Computed values

reaction Co(EtCp)2* → Co(EtCp)* + (EtCp)* on Si-terminated CoSi2(111) precovered with 6.1 Co per nm², A = 1.49 nm²
functional: optB88-vdW//rev-vdW-DF2
remark: the same calculation in rev-vdW-DF2 missed its lab check on clean surfaces' barriers; the path may rise further; only an estimate, as no saddle converged
activation barrier from the adsorbed reactant: 1.33 eV
energy of the transition state relative to the gas-phase reactant: -0.76 eV

reaction Zr(cyclo[CCHCHCHCH])(CH3)2(Cp)* → Zr(CH3)2(Cp)* + cyclo[CCHCHCHCH]* on Si-terminated ZrSi2(021) (axes c < a < b)
functional: optB88-vdW//rev-vdW-DF2
remark: the same calculation in rev-vdW-DF2 missed its lab check; the path may rise further; only an estimate, as no saddle converged
activation barrier from the adsorbed reactant: 1.38 eV

the aqueous cleavage of the Si-O bond of SiF3-OSi(OH)3 (a cluster model of SiO2) by HO2⁻ (keeping its O-O bond), 3 further explicit waters, etchant at 1 mol/L, associative path
functional: ωB97M-V/SMD//B3LYP-D4
remark: this method missed its lab check
gas-phase electronic part of the Gibbs energy barrier at 25 °C: 118.8 kJ/mol
continuum solvation part of the Gibbs energy barrier at 25 °C: -77.8 kJ/mol
zero-point part of the Gibbs energy barrier at 25 °C: -5.2 kJ/mol
thermal enthalpy part of the Gibbs energy barrier at 25 °C: -7.2 kJ/mol
entropic (-TΔS) part of the Gibbs energy barrier at 25 °C: 16.5 kJ/mol

(100) face of germanium in the 2×1 reconstruction, with each dimer passivated by one OH and one H and OH confined to one side of the row, etch step (*Ge)2(*GeH)Ge(OH) + H2O(g) + H2O(g) → (*Ge)(*GeH)Ge(OH)2 + *GeH + H2O(g) (H2O breaking the Ge-Ge back bond, with a second H2O as the proton's relay), at the Ge coordinated before reaction to one O (1.80 Å) and three Ge (2.44, 2.45, 2.52 Å), the 2.45 Å bond breaking, 1.28 nm² cell
functional: transition-state theory on HSE06-D3(BJ)//r2SCAN+rVV10 with a ωB97M-V cluster correction
remark: r2SCAN+rVV10 missed its lab check on barriers
log10 of the rate constant of crossing the barrier in s⁻¹ (from the adsorbed state, 25 °C): -23.7
log10 of the rate constant of crossing the barrier in s⁻¹ (from the adsorbed state, 250 °C): -8.6
log10 of the rate constant of crossing the barrier in s⁻¹ (from the adsorbed state, 600 °C): -0.5

bromellite (BeO), Ar at an interstitial site (Ar_i), at the lowest point of the migration energy curve
functional: DFT-PBEsol
remark: a rival form or path lies close; not checked against measurements
lowest principal value of the elastic dipole (positive if it expands the crystal) (charge 0): 22.5 eV
middle principal value of the elastic dipole (positive if it expands the crystal) (charge 0): 22.5 eV
highest principal value of the elastic dipole (positive if it expands the crystal) (charge 0): 45.7 eV

bare Mo(110), band of the Mo-B stretch of B bonded to two Cl and three Mo (mixed with the B-Cl stretch of Cl bonded to B and two Mo; one mode per cell) at the reacting site after the step BCl3 → BCl2* + Cl*, 1.1 nm² cell
functional: rev-vdW-DF2
remark: not checked against measurements; the product may have lower forms
infrared intensity (per cell, field normal to the surface): 0.3 km/mol

polar orthorhombic HfO2 in Pca2_1, No. 29, La-Mg pair (LaHf–MgHf), charge 0, spin 1/2, about C1 symmetry, nucleus: Hf with 7 O at 2.05 to 2.22 Å, 2.17 Å from the atom with the most spin
functional: DFT-HSE06
remark: the electron may be partly the host's own; the isotropic part lacks core polarization
isotropic ¹⁷⁷Hf hyperfine coupling a: -16.8 MHz
axial ¹⁷⁷Hf hyperfine coupling b (A∥ = a + 2b): 0.50 MHz

α-quartz SiO2, Zr-Cu pair (Zr_Si–Cu_i), charge 0, spin 1/2, about C1 symmetry, nucleus: O with 1 Si at 1.59 Å and 1 Zr at 1.99 Å, 2.69 Å from the atom with the most spin
functional: DFT-HSE06
remark: this charge is never the stable one
principal ¹⁷O hyperfine value (smallest in size): -14.7 MHz
principal ¹⁷O hyperfine value (middle in size): -15.3 MHz
principal ¹⁷O hyperfine value (largest in size): -53.0 MHz
core-polarization part of the isotropic ¹⁷O hyperfine coupling: 9.86 MHz

the gas-phase ligand exchange Pt(CH3)2(cod) + SiH2Cl2 → PtH(CH3)(cod) + SiHCl2CH3, cod: 1,5-cyclooctadiene
functional: transition-state theory with Eckart tunneling on ωB97M-V//ωB97X-D3(BJ)
remark: not checked against measurements; part of the path wasn't followed, so the barrier may be higher
log10 of the reaction probability per collision (100 °C, high-pressure limit): -13.3
log10 of the reaction probability per collision (200 °C, high-pressure limit): -11.9
log10 of the reaction probability per collision (300 °C, high-pressure limit): -11.0
log10 of the reaction probability per collision (400 °C, high-pressure limit): -10.4

amorphous Al2O3 with 7.2 F per nm², surface Al atom (bonded to 4 O and F, and to O of the adsorbate; 1.8 Å below the adsorbate-free surface's top heavy atom) beside intact adsorbed H2O2, coverage 0.90 per nm²
functional: HSE06 ΔSCF on r2SCAN+rVV10 geometries
remark: its lab check passed, but had no case like this; one small patch, and a learned potential made the glass; the surface is metastable, as it has a lower form; a bond of the surface opens
core-level Al 2p3/2 binding-energy shift (relative to the substrate's own line): 0.68 eV

Ni2Al3 in P-3m1, No. 164, vacancy-mediated Cu diffusion, substitutional on the Ni site, paired with V_Ni
functional: PBEsol on r2SCAN geometries
remark: not checked against measurements; activation energies built on it missed their lab check
migration barrier (within the (001) plane): 2.77 eV
upper bound on the migration barrier (in all three dimensions): 2.79 eV
top of the highest hop in which the guest moves (above the lowest guest-vacancy pair): 1.92 eV

amorphous GeS2, reaction S-S + CH3OH → S-OCH3 + H-S of one molecule with one S-S bond, at one 2.06 Å bond picked as typical, with the attacked S bonded to 1 S and 1 Ge, and the leaving S to 2 S at an angle of 107° to the bond
functional: rev-vdW-DF2 on r2SCAN+rVV10 geometries
remark: barely checked against measurements; a learned potential made the glass; probably about 0.2 eV too low, to judge by coupled cluster on molecules
transition-state energy (relative to the free gas and the empty glass): 2.70 eV
activation barrier (from the molecule's lowest state beside the bond): 3.19 eV

two-layer HfSSe on ZrS2 heterostructure in the AbC AcB stacking, with S-Hf-Se sequence from the bottom in the top layer, atomic planes listed from the bottom, A/B/C for anions, layers strained to share one in-plane unit cell
functional: DFT (LDA)
remark: not checked against measurements
valence band maximum relative to the vacuum above: -5.811 eV
conduction band minimum relative to the vacuum above: -5.512 eV

zinc-blende GaP in F-43m, No. 216, Cu-on-Ga substitution (CuGa), charge -1, spin 1/2, about C1 symmetry, nucleus: Cu with 4 P at 2.29 to 2.30 Å, part of the defect and with the most spin
functional: PBEsol on HSE06 geometries
net spin on the atom (in its Voronoi cell): 0.198 electrons

a-InGaO (In:Ga = 1:2), O atom (bonded to 1 In and 2 Ga; 3.72 Å from the defect) at interstitial H (charge -1; as H on metal; nearest metals Ga at 1.6 Å, Ga at 1.8 Å, Ga at 2.9 Å, Ga at 3.1 Å and In at 3.2 Å)
functional: LAK on r2SCAN geometries
remark: such values missed their lab check; a learned potential made the glass; usually not the lowest form at this charge; includes a lasting rearrangement of the glass
quadrupole coupling C_Q of ¹⁷O: 3.84 MHz

gas-phase oxidative addition Ir(EtCp)(CO) + H2O → IrH(EtCp)(OH)(CO)
functional: ωB97M-V//ωB97X-D3(BJ)
remark: this method missed its lab check on transition metals' reaction enthalpies; strong spin-orbit coupling is left out
reaction enthalpy at 298 K: -138.3 kJ/mol
Gibbs energy of reaction at 100 °C and 1 bar: -74.4 kJ/mol
Gibbs energy of reaction at 200 °C and 1 bar: -57.3 kJ/mol
Gibbs energy of reaction at 300 °C and 1 bar: -40.4 kJ/mol
Gibbs energy of reaction at 400 °C and 1 bar: -23.6 kJ/mol

fluorine diffusion from below toward the Rh(100) surface, θ = 1.7 F atoms nm⁻², segregation from the preferred site 2.15–4.3 Å deep to the preferred surface site
functional: r2SCAN+rVV10 + harmonic transition-state theory on rescaled rev-vdW-DF2 geometries and vibrations
remark: not checked against measurements; the saddle leads to a state with a displaced host atom
log10 of the rate constant in s⁻¹ (200 °C): 12.9
log10 of the rate constant in s⁻¹ (300 °C): 12.9
log10 of the rate constant in s⁻¹ (400 °C): 13.0

oxygen vacancy in amorphous In–Ga–Zn–O (In:Ga:Zn = 2:3:1), 174-atom cell, configuration 2, Fermi energy at the conduction band edge, ½O2 reference
functional: HSE06 (relaxed in HSE06)
remark: a learned potential made the glass; not checked against measurements; corrected for the glass's own relaxation
formation energy at the most stable site (charge +2): 1.82 eV

β-Ga2O3, Li-Sn pair (LiGa–SnGa), most favourable atomic arrangement for each defect charge
functional: DFT-HSE06
remark: not checked against measurements
relaxation volume (charge 0): 8.7 Å³

hydroxylated monoclinic ZrO2(-111), with 4.5 bridging OH per nm², C atom (bonded to H, C and N; 1.6 Å above the adsorbate-free surface's top heavy atom) of intact adsorbed imidazole, coverage 0.75 per nm²
functional: PBEsol ΔSCF on r2SCAN+rVV10 geometries
remark: not checked against measurements
core-level C 1s binding-energy shift (relative to C bonded to H, C and N in gaseous imidazole, 1.37 and 1.37 Å from its heavy neighbours): -0.31 eV

vapor-phase ligand metathesis of ReCl5 with SiH2Cl2 giving ReHCl4 and SiHCl3
functional: transition-state theory with Eckart tunneling on ωB97M-V//ωB97X-D3(BJ)
remark: not checked against measurements; strong spin-orbit coupling is left out
log10 of the rate constant in cm³ molecule⁻¹ s⁻¹ (100 °C, high-pressure limit): -22.6
log10 of the rate constant in cm³ molecule⁻¹ s⁻¹ (200 °C, high-pressure limit): -21.0
log10 of the rate constant in cm³ molecule⁻¹ s⁻¹ (300 °C, high-pressure limit): -19.9
log10 of the rate constant in cm³ molecule⁻¹ s⁻¹ (400 °C, high-pressure limit): -19.2

amorphous InGaZnO4, reaction Zn-O + HBr → Zn-Br + H-O of one molecule with one Zn-O bond, at one 1.97 Å bond picked for a low product, with the attacked Zn bonded to 4 O, and the leaving O to 2 Zn and 2 In at angles of 84°, 113° and 166° to the bond, before the molecule comes
functional: r2SCAN+rVV10
remark: a learned potential made the glass
Bader charge of the attacked Zn: 1.29 e
Bader charge of the leaving O: -1.28 e

a-GaZnO (Ga:Zn = 1:2), Ga atom (with a share of the trapped electrons; neighbours O at 1.89, 1.91 and 1.99 Å; nearest metal Zn at 2.37 Å; 4.7 Å from the defect) at interstitial H (charge -1; as a hydroxyl; nearest metals Zn at 2.4 Å, Zn at 2.5 Å, Zn at 2.6 Å, Zn at 2.6 Å and Ga at 3.2 Å)
functional: DFT-r2SCAN
remark: not checked against measurements; a learned potential made the glass; metals trap two of the electrons, and in HSE06 such forms are almost never as stable as charge +1; includes a lasting rearrangement of the glass; without the cell's charged background, about 0.2 eV higher per unit of positive charge; with the core hole its sign may differ
initial-state Ga 1s binding-energy shift (relative to its element's mean in the defect-free film): -0.26 eV
initial-state Ga 1s binding-energy shift (relative to the same atom without the defect): -0.21 eV

W(NtBu)2(NMe2)2 adsorbed on bare Ti(0001), undissociated, 0.64 molecules/nm²
functional: r2SCAN+rVV10
remark: partly dissociated, with a bond stretched by over 18%; the slab's magnetism is unchecked; the slab's magnetism is probably much exaggerated; at best metastable, as a reacted form is lower in r2SCAN+rVV10
work function change on adsorption: -1.32 eV
magnitude of the adsorbate's Hirshfeld spin moment: 1.08 μB